Simulation summary

BaCuGa<sub>2</sub>Si in Imm2 by r²SCAN -> quadrupole coupling size (Cu) 13.8 MHz, highest NQR line (Cu) 7.55 MHz, field gradient Vzz (Si) -2.41 ×10²¹ V/m², field gradient's asymmetry (Si) 0.40
ScRuSn in P4/nmm by r²SCAN -> quadrupole coupling size (Ru) 42.0 MHz, highest NQR line (Ru) 12.6 MHz, field gradient Vzz (Sn) -4.52 ×10²¹ V/m², field gradient's asymmetry (Sn) 0.00
Ca<sub>2</sub>ZnBiSb in Pmmn by r²SCAN+rVV10 -> quadrupole coupling size (Zn) 31.6 MHz, highest NQR line (Zn) 9.44 MHz, field gradient Vzz (Bi) 22.4 ×10²¹ V/m², field gradient's asymmetry (Bi) 0.96, quadrupole coupling size (Bi) 229 MHz, highest NQR line (Bi) 35.2 MHz
Ba5Ga2Ge in I4/mcm by r²SCAN -> quadrupole coupling size (Ge) 13.0 MHz, highest NQR line (Ge) 2.16 MHz
K<sub>2</sub>MgZnF<sub>6</sub> in P4/mmm by r²SCAN -> quadrupole coupling size (Mg) 0.813 MHz, highest NQR line (Mg) 0.244 MHz, field gradient Vzz (Zn) -0.40 ×10²¹ V/m², field gradient's asymmetry (Zn) 0.00, quadrupole coupling size (Zn) 1.18 MHz, highest NQR line (Zn) 0.355 MHz
Ti3TaCo2 in P4/mmm by r²SCAN -> quadrupole coupling size (Co) 5.45 MHz, highest NQR line (Co) 1.17 MHz
BaPtCuGa in R3m by r²SCAN -> quadrupole coupling size (Cu) 37.1 MHz, highest NQR line (Cu) 18.6 MHz, field gradient Vzz (Ga) 12.8 ×10²¹ V/m², field gradient's asymmetry (Ga) 0.00, quadrupole coupling size (Ga) 53.1 MHz, highest NQR line (Ga) 26.6 MHz
LaHfCu in P4/nmm by r²SCAN -> quadrupole coupling size (Hf) 1374 MHz, highest NQR line (Hf) 294 MHz, field gradient Vzz (Cu) -3.12 ×10²¹ V/m², field gradient's asymmetry (Cu) 0.00, quadrupole coupling size (Cu) 16.6 MHz, highest NQR line (Cu) 8.29 MHz
Tl<sub>3</sub>Mn<sub>2</sub>ZrSe<sub>6</sub> in C2/m by r²SCAN+rVV10 -> quadrupole coupling size (Zr) 3.81 MHz, highest NQR line (Zr) 1.10 MHz
Co<sub>2</sub>PdPt<sub>8</sub> in C2/m by r²SCAN -> quadrupole coupling size (Pd) 20.7 MHz, highest NQR line (Pd) 6.20 MHz
Tl<sub>2</sub>SeBr<sub>2</sub>Cl<sub>4</sub> in I4/m by r²SCAN+rVV10 -> quadrupole coupling size (Br) 317 MHz, highest NQR line (Br) 158 MHz, field gradient Vzz (Cl) 20.3 ×10²¹ V/m², field gradient's asymmetry (Cl) 0.01, quadrupole coupling size (Cl) 40.1 MHz, highest NQR line (Cl) 20.1 MHz
CsMgSbTe<sub>3</sub> in Cmc2<sub>1</sub> by r²SCAN+rVV10 -> quadrupole coupling size (Mg) 3.24 MHz, highest NQR line (Mg) 0.955 MHz, field gradient Vzz (Sb) -1.63 ×10²¹ V/m², field gradient's asymmetry (Sb) 0.66, quadrupole coupling size (Sb) 21.5 MHz, highest NQR line (Sb) 6.00 MHz
V<sub>2</sub>MnCo<sub>9</sub> in P4/mmm by r²SCAN -> quadrupole coupling size (Mn) 5.64 MHz, highest NQR line (Mn) 1.69 MHz
Rb2KZn2F7 in I4/mmm, No. 139 by r²SCAN -> quadrupole coupling size (K) 0.188 MHz, highest NQR line (K) 0.094 MHz, field gradient Vzz (Zn) -1.69 ×10²¹ V/m², field gradient's asymmetry (Zn) 0.00, quadrupole coupling size (Zn) 4.99 MHz, highest NQR line (Zn) 1.50 MHz
CuIn<sub>2</sub>Se<sub>3</sub>I in Cm by r²SCAN+rVV10 -> quadrupole coupling size (I) 854 MHz, highest NQR line (I) 239 MHz
BaSr<sub>2</sub>CaRh in P4/mmm by r²SCAN -> quadrupole coupling size (Sr) 59.2 MHz, highest NQR line (Sr) 9.86 MHz, field gradient Vzz (Ca) -3.90 ×10²¹ V/m², field gradient's asymmetry (Ca) 0.00, quadrupole coupling size (Ca) 3.85 MHz, highest NQR line (Ca) 0.824 MHz
K2Mg(H2P2O7)2·2H2O in P-1 by r²SCAN -> quadrupole coupling size (Mg) 1.18 MHz, highest NQR line (Mg) 0.317 MHz
VGeSi in P3<sub>2</sub>12 by r²SCAN -> quadrupole coupling size (Ge) 27.1 MHz, highest NQR line (Ge) 4.47 MHz, field gradient Vzz (Si) -2.39 ×10²¹ V/m², field gradient's asymmetry (Si) 0.67
Rh<sub>2</sub>AgB in R-3m by r²SCAN -> quadrupole coupling size (B) 0.377 MHz, highest NQR line (B) 0.189 MHz
MnCo<sub>2</sub>NiGa<sub>4</sub> in R-3m by r²SCAN -> quadrupole coupling size (Co) 6.52 MHz, highest NQR line (Co) 1.40 MHz, field gradient Vzz (Ni) 0.45 ×10²¹ V/m², field gradient's asymmetry (Ni) 0.00, quadrupole coupling size (Ni) 1.77 MHz, highest NQR line (Ni) 0.887 MHz
K<sub>2</sub>SrF<sub>6</sub> in P-1 by r²SCAN -> quadrupole coupling size (Sr) 57.2 MHz, highest NQR line (Sr) 9.35 MHz
HfMo<sub>2</sub>Be<sub>9</sub> in R-3m by r²SCAN -> quadrupole coupling size (Mo) 2.18 MHz, highest NQR line (Mo) 0.653 MHz
RbAg<sub>3</sub>GeS<sub>4</sub> in P2<sub>1</sub>/m by r²SCAN+rVV10 -> quadrupole coupling size (Ge) 19.6 MHz, highest NQR line (Ge) 3.03 MHz
Sr<sub>2</sub>LaGaO in P4/mmm by r²SCAN+rVV10 -> quadrupole coupling size (La) 42.6 MHz, highest NQR line (La) 9.13 MHz, field gradient Vzz (Ga) -0.21 ×10²¹ V/m², field gradient's asymmetry (Ga) 0.00, quadrupole coupling size (Ga) 0.886 MHz, highest NQR line (Ga) 0.443 MHz